{"compound": "MgV2O4", "space_group": "I41/amd", "method": "r2SCAN", "magnetization M [μ_B/atom]": 0.00}